DFT results

formula; space group; case; functional; remark; result
Ti (titanium); P6₃/mmc; boron interstitial (Bᵢ), p(B₂H₆) = p(H₂) = 1 bar, assuming no compound formation; RPBE on rescaled r2SCAN geometries; "the same calculation in r2SCAN missed its lab check on heats of solution; beyond the dilute limit, so only a formal value"; "log10 of the solubility in B atoms per host atom (100 °C) 10.2; log10 of the solubility in B atoms per host atom (400 °C) 8.0; log10 of the solubility in B atoms per host atom (800 °C) 7.0"
a-InGaZnO₄ at a low density of 4.75 g/cm³; -; "O atom (bonded to 2 Ga and 1 Zn; 2.77 Å from the defect) at an O vacancy holding two H (charge 0; as two H on metals; the missing O was bonded to 2 In and 1 Ga; nearest metals Ga at 1.7 Å, In at 2.0 Å, In at 2.4 Å, Ga at 3.3 Å and Zn at 3.8 Å)"; LAK on r2SCAN geometries; "such values missed their lab check; a learned potential made the glass"; quadrupole coupling C_Q of ¹⁷O 5.21 MHz
reaction cyclo[C(C(C)(CH2))CHCHC(CO)CHCH]* → cyclo[C(C(C)(CH2))CHCHCCHCH]* + CO* on Ru(10-11); -; -; RPBE//rev-vdW-DF2; -; activation barrier from the adsorbed reactant 0.65 eV
clean Si0.5Ge0.5(001)-2×1; -; gain peak (mostly the Si-H stretch of SiH bonded to Ge and two Si) in the infrared difference spectrum (after less before, reacting groups only, field normal to the surface, 20 cm-1 line width) of the step AsH3(g) → AsH2* + H* (at the two atoms of one dimer (bare Si and bare Si)), cell area 2.5 nm²; r2SCAN+rVV10; "not checked against measurements; this method's intensities are noisy on Si and Ge, and weak ones by twofold or more; the product may have lower forms"; infrared intensity gained (per cell, as that of one line of the same height) 15 km/mol